Simulation summary

With scalar-relativistic r2SCAN, we obtain for an isolated neutral Li–Y atom pair (lowest-energy electronic solution found, interaction potential in units of the bare nucleus–nucleus Coulomb energy) (remark: not checked against measurements) a screening function of the repulsive pair potential at 1.4 Å of 0.00560, a screening function of the repulsive pair potential at 1.5 Å of 0.00413, a screening function of the repulsive pair potential at 1.6 Å of 0.00306, a screening function of the repulsive pair potential at 1.8 Å of 0.00163, a screening function of the repulsive pair potential at 2 Å of 0.000670 and a screening function of the repulsive pair potential at 2.2 Å of -2.45e-05.

With scalar-relativistic r2SCAN, we obtain for an isolated neutral Tc–Cd atom pair (lowest-energy electronic solution found, interaction potential in units of the bare nucleus–nucleus Coulomb energy) (remark: not checked against measurements; r2SCAN's free Tc atom has a configuration that isn't the lowest in CCSD(T)) a screening function of the repulsive pair potential at 1.8 Å of 0.000501, a screening function of the repulsive pair potential at 2 Å of 0.000220, a screening function of the repulsive pair potential at 2.2 Å of 7.21e-05, a screening function of the repulsive pair potential at 2.4 Å of -7.04e-06 and a screening function of the repulsive pair potential at 2.6 Å of -4.07e-05.

Calculations on an isolated neutral Nb–Hf atom pair (lowest-energy electronic solution found, interaction potential in units of the bare nucleus–nucleus Coulomb energy) with scalar-relativistic r2SCAN (remark: not checked against measurements) yield a screening function of the repulsive pair potential at 0.35 Å of 0.0816, a screening function of the repulsive pair potential at 0.4 Å of 0.0639, a screening function of the repulsive pair potential at 0.45 Å of 0.0505, a screening function of the repulsive pair potential at 0.5 Å of 0.0396, a screening function of the repulsive pair potential at 0.6 Å of 0.0248 and a screening function of the repulsive pair potential at 0.7 Å of 0.0164.

With scalar-relativistic r2SCAN, we obtain for an isolated neutral He–Au atom pair (lowest-energy electronic solution found, interaction potential in units of the bare nucleus–nucleus Coulomb energy) (remark: not checked against measurements) a screening function of the repulsive pair potential at 0.35 Å of 0.110, a screening function of the repulsive pair potential at 0.4 Å of 0.0889, a screening function of the repulsive pair potential at 0.45 Å of 0.0718, a screening function of the repulsive pair potential at 0.5 Å of 0.0582, a screening function of the repulsive pair potential at 0.6 Å of 0.0389 and a screening function of the repulsive pair potential at 0.7 Å of 0.0265.

With scalar-relativistic r2SCAN, we obtain for an isolated neutral La–Ta atom pair (lowest-energy electronic solution found, interaction potential in units of the bare nucleus–nucleus Coulomb energy) (remark: not checked against measurements) a screening function of the repulsive pair potential at 0.4 Å of 0.0578, a screening function of the repulsive pair potential at 0.45 Å of 0.0449, a screening function of the repulsive pair potential at 0.5 Å of 0.0356, a screening function of the repulsive pair potential at 0.6 Å of 0.0233, a screening function of the repulsive pair potential at 0.7 Å of 0.0155 and a screening function of the repulsive pair potential at 0.8 Å of 0.0105.

Calculations on an isolated neutral Be–Os atom pair (lowest-energy electronic solution found, interaction potential in units of the bare nucleus–nucleus Coulomb energy) with scalar-relativistic r2SCAN (remark: not checked against measurements; lacks spin-orbit coupling, which matters here) yield a screening function of the repulsive pair potential at 0.7 Å of 0.0253, a screening function of the repulsive pair potential at 0.8 Å of 0.0172, a screening function of the repulsive pair potential at 0.9 Å of 0.0117, a screening function of the repulsive pair potential at 1 Å of 0.00796, a screening function of the repulsive pair potential at 1.1 Å of 0.00532 and a screening function of the repulsive pair potential at 1.2 Å of 0.00352.

Calculations on an isolated pair of neutral Na and Bi atoms (lowest electronic state found, the interaction energy over the bare nuclei's repulsion) with scalar-relativistic r2SCAN (remark: not checked against measurements) yield a screening function of the repulsive pair potential at 0.25 Å of 0.166, a screening function of the repulsive pair potential at 0.3 Å of 0.128, a screening function of the repulsive pair potential at 0.35 Å of 0.101, a screening function of the repulsive pair potential at 0.4 Å of 0.0811, a screening function of the repulsive pair potential at 0.45 Å of 0.0655 and a screening function of the repulsive pair potential at 0.5 Å of 0.0532.

With scalar-relativistic r2SCAN, we obtain for an isolated pair of neutral Al and Ca atoms (lowest electronic state found, the interaction energy over the bare nuclei's repulsion) (remark: not checked against measurements) a screening function of the repulsive pair potential at 1.6 Å of 0.00361, a screening function of the repulsive pair potential at 1.8 Å of 0.00212, a screening function of the repulsive pair potential at 2 Å of 0.00105, a screening function of the repulsive pair potential at 2.2 Å of 0.000290, a screening function of the repulsive pair potential at 2.4 Å of -0.000204 and a screening function of the repulsive pair potential at 2.6 Å of -0.000468.

With scalar-relativistic r2SCAN, we obtain for an isolated pair of neutral I and Ir atoms (lowest electronic state found, the interaction energy over the bare nuclei's repulsion) (remark: not checked against measurements) a screening function of the repulsive pair potential at 0.9 Å of 0.00787, a screening function of the repulsive pair potential at 1 Å of 0.00553 and a screening function of the repulsive pair potential at 1.1 Å of 0.00390.

Calculations on an isolated neutral Te–Pt atom pair (lowest-energy electronic solution found, interaction potential in units of the bare nucleus–nucleus Coulomb energy) with scalar-relativistic r2SCAN (remark: not checked against measurements; lacks spin-orbit coupling, which matters here) yield a screening function of the repulsive pair potential at 2 Å of -6.07e-05 and a screening function of the repulsive pair potential at 2.2 Å of -0.000139.

With scalar-relativistic r2SCAN, we obtain for an isolated neutral Y–Xe atom pair (lowest-energy electronic solution found, interaction potential in units of the bare nucleus–nucleus Coulomb energy) (remark: not checked against measurements) a screening function of the repulsive pair potential at 2.4 Å of 0.000190, a screening function of the repulsive pair potential at 2.6 Å of 0.000103, a screening function of the repulsive pair potential at 2.8 Å of 5.58e-05, a screening function of the repulsive pair potential at 3 Å of 3.07e-05, a screening function of the repulsive pair potential at 3.25 Å of 1.48e-05 and a screening function of the repulsive pair potential at 3.5 Å of 6.91e-06.

Calculations on an isolated neutral V–Ta atom pair (lowest-energy electronic solution found, interaction potential in units of the bare nucleus–nucleus Coulomb energy) with scalar-relativistic r2SCAN (remark: not checked against measurements; r2SCAN's free V atom has a configuration that isn't the lowest in CCSD(T); lacks spin-orbit coupling, which matters here) yield a screening function of the repulsive pair potential at 1.6 Å of 6.11e-05, a screening function of the repulsive pair potential at 1.8 Å of -0.000162 and a screening function of the repulsive pair potential at 2 Å of -0.000219.